OsNaRbO₄ in I4̄, #82 by HSE (remark: without LO-TO splitting) => top zone-centre optical mode 932 1/cm